Simulation summary

Y3ZnAl2 in P4/mmm | r²SCAN | enthalpy of formation: -0.45 eV atom⁻¹
Li2NaO4Ta in C2/m | SevenNet-l3i5 (machine-learned potential) | enthalpy of formation: -2.35 eV atom⁻¹
CuHfMn3Zn in R3m | N12 | enthalpy of formation: -0.07 eV atom⁻¹
Al2GaSb3 in C222_1 | PET-OMat-S (machine-learned potential) | enthalpy of formation: -0.14 eV atom⁻¹